Simulation summary

Rb2NaRhI4Br2 [#12], 4 GPa by HSE06 => calculated electronic band gap 1.83 eV